| Formula | Case | Functional | Remark | Forward activation barrier starting from the adsorbed reactant [eV] | Transition-state energy vs. reactants at infinite separation [eV] | E$_a$,rev [eV] |
|---|---|---|---|---|---|---|
| a-SiO$_2$ with 1.4 free OH/nm² | ligand transfer O* + CH3COCl → O-CO(CH3)* + Cl*, which hands Cl to a top Si atom (originally bonded to 4 O), 1.45 nm^2 surface supercell | HSE06-D3(BJ)//r2SCAN+rVV10 | not checked against measurements; a higher saddle may lie on the way; a lower path may exist; one patch of a glass that a learned potential made; the barrier may be largely the molecule's release from another site; the site is in a strained three-membered ring; the surface is metastable, as it has a lower form | 1.85 | 0.91 | 2.54 |